Computed values

initially clean Al(100) with 3.1 O atoms added per nm², recoil ejection of O from the surface, 1.27 nm² slab at 0 K, outermost O with 3 bonds to substrate Al, launched at 10.07 eV along the outward normal, single run
functional: r2SCAN molecular dynamics
perpendicular kinetic energy E⊥ of O at 57.08 fs: 1.14 eV
perpendicular kinetic energy E⊥ of O at 71.85 fs: 0.88 eV
perpendicular kinetic energy E⊥ of O at 88.15 fs: 0.73 eV